Calculated properties

Task: estimate the r²SCAN+D3(BJ) result for Pd<sub>4</sub>Au<sub>3</sub>Sn [I4/mmm].
Answer: calculated band-gap energy 0.00 eV

Q: What does PET-OMat-S (machine-learned potential) give for IrAuSn4 [P4/mmm] (remark: without LO-TO splitting)?
A: The top zone-centre optical mode is 152 cm^-1.

Q: What does hybrid DFT (HSE06) give for an I<sub>S</sub> center (site 3 of 5) in a sheet of Mo<sub>3</sub>S<sub>5</sub>Te (1 in 15)?
A: The total magnetization of the cell is 1 μ_B and the max. atomic spin moment m<sub>s</sub> is 0.621 μ_B.

Q: What does DFT (r2SCAN) give for the (010) surface plane of Sr<sub>2</sub>Cu [C2/m] (4.3 Å film)?
A: The average nearest-neighbor distance is 2.779 Å, the slab thickness between the outermost nuclei is 2.955 Å and the minimum interatomic distance is 2.339 Å.

Task: estimate the MS0 result for Sr<sub>2</sub>Mg<sub>2</sub>Sb<sub>3</sub> [P-1].
Answer: calculated largest gap near E<sub>F</sub> 0.586 eV and calculated ε(lowest unoccupied) − ε(highest occupied) 0.586 eV

Task: estimate the vdW-DF-C09 result for a slab cut parallel to the (010) plane of TlCdSb (about 10 Å thick, with In for the outermost Tl).
Answer: calculated band-gap energy 0.15 eV

Q: What does DFT (r2SCAN) give for K<sub>4</sub>NiPdTe<sub>4</sub> [C2/m]?
A: The ΔE<sub>f</sub> is -0.88 eV/atom.

Task: estimate the DFT-PBEsol result for YNiCuSi<sub>2</sub> [I-4m2].
Answer: calculated band-gap energy 0.00 eV

Q: What does vdW-DF3-opt2 give for an Al<sub>Sn</sub> center (site 3 of 3) in ordered Sn<sub>0.375</sub>Ge<sub>0.625</sub> [Cm] (1 in 12) (remark: doubtful: it includes the strain energy of another functional's geometry)?
A: The substitutional energy is -0.07 eV.

Task: estimate the HISS result for a neutral Se vacancy (next to 2 Hf and 1 V) in a sheet of HfTiV2Se8 (36-atom cell).
Answer: max. atomic spin moment m<sub>s</sub> 1.775 μ_B

Task: estimate the r²SCAN+SOC result for Si substituting for Pt (4-fold site) in Pd3Pt2NiGe3 [Pm] (1 in 8).
Answer: electronic density of states near the Fermi level (within about 0.4 eV) 0.272 states/eV per atom

Q: What does r²SCAN+D3(BJ) give for the (110) surface of Mg2V2O7 [C2/m] (10.1 Å film)?
A: The ionization potential is 7.86 eV.

Q: What does WC give for the (10-11) surface of D019 Fe3Ge [P63/mmc] (9.0 Å film)?
A: The electronic density of states near the Fermi level (within about 0.2 eV) is 0.940 states/eV per atom, the electron spin polarization in an energy window around E<sub>F</sub> is -13.47 % and the max. atomic spin moment m<sub>s</sub> is 2.340 μ_B.

Task: estimate the DFT (r2SCAN) result for a neutral Cu<sub>Sc</sub> center in ScCu<sub>4</sub>ZnAl<sub>2</sub> [P4/mmm] (32-atom cell).
Answer: avg. 1NN radial relaxation around the defect (+ outward, − inward) -0.066 Å and maximum change in position of a host atom 0.102 Å

Task: estimate the hybrid DFT (HSE06) result for ordered Mg<sub>0.25</sub>Cd<sub>0.75</sub>Te [P-43m].
Answer: calculated largest gap near E<sub>F</sub> 1.966 eV and calculated ε(lowest unoccupied) − ε(highest occupied) 1.966 eV

Task: estimate the rev-vdW-DF2 result for the (100) surface plane of BaAl<sub>2</sub>Sn<sub>2</sub> [P4/nmm] (5.1 Å film) (remark: doubtful).
Answer: electronic density of states near the Fermi level (within about 0.2 eV) 0.479 states/eV per atom

Q: What does DFT-PBEsol give for Ca<sub>2</sub>SiGeO<sub>6</sub> [Fm-3m]?
A: The static dielectric constant κ is 29.8.

Task: estimate the hybrid DFT (HSE06) result for ScNi<sub>2</sub>Pt<sub>2</sub>Au [Imm2].
Answer: atomic volume 14.9 Å³ per atom

Q: What does DFT (r2SCAN) give for a Ni<sub>Cu</sub> center in BaCuSi<sub>2</sub>P<sub>3</sub> [P2<sub>1</sub>/m] (1 in 6) (remark: doubtful: the result may have an error that comes from the set-up or the analysis)?
A: The average distance from the impurity site to the 3 nearest atoms is 2.348 Å.

Q: What does DFT (r2SCAN) give for Hf<sub>2</sub>Rh<sub>2</sub>In [P4/mbm]?
A: The atomic volume is 18.4 Å³ per atom.

Q: What does DFT (r2SCAN) give for a neutral V<sub>N</sub> center (next to 1 B) in Al<sub>3</sub>BN<sub>2</sub>P<sub>2</sub> [P3m1] (32-atom cell)?
A: The maximum change in position of a host atom is 0.074 Å.

Task: estimate the DFT-PBEsol result for TlKS [Pnma].
Answer: harmonic average of the effective mass of holes over crystal directions 2.085 m_e and median energy of optical excitations 4.104 eV

Task: estimate the SevenNet-0 (machine-learned potential) result for CaAg<sub>2</sub>SiSe<sub>4</sub> [I222].
Answer: atomic volume 24.9 Å³ per atom

Task: estimate the vdW-DF2 result for Ti<sub>2</sub>TaMo<sub>6</sub> [C2/m] (remark: doubtful: it includes the strain energy of another functional's geometry).
Answer: ΔE<sub>f</sub> -0.03 eV/atom